1. Si(111) with a monolayer of H (one on each outermost Si atom), etch step (*Si)3Si• + FNO(g) → (*Si)3SiF + NO(g) (the dangling bond taking F from FNO), in-plane cell area of 1.15 nm²: r²SCAN+rVV10 (remark: this method missed its lab check on barriers; no saddle was found; other bonds change too; semilocal DFT tends to lower or remove radicals' barriers) overall barrier (largest rise from any state to a later one, desorption included) 0.66 eV
2. outward diffusion of O at the Ru(0001) surface, 1.7 O atoms/nm², from its most stable site 2.15 to 4.3 Å deep to that up to 2.15 Å deep: rev-vdW-DF2 overall barrier (without zero-point energy) 1.97 eV, zero-point correction to the barrier -0.03 eV, rate prefactor (300 °C) 9e+12 s⁻¹